formula	symmetry	system	method	E_surf [J m⁻²]
Ag2S	Cmcm	(010) surface, 3.7 Å film	PET-OMat-S (machine-learned potential)	0.1
Cu2Sb (dicopper antimonide)	P4/nmm	(0 0 1) surface plane, t_film = 12.3 Å	GGA-PBE	0.5